Calculated properties

compound; symmetry; method; result
SnCa2GeCl8; P-1, #2; r²SCAN+rVV10; CBM effective mass 0.73 m_0
MgH4O2Br2; C2/m, #12; HSE06 hybrid DFT; calculated smallest valence-to-conduction band gap at the same k-point 5.694 eV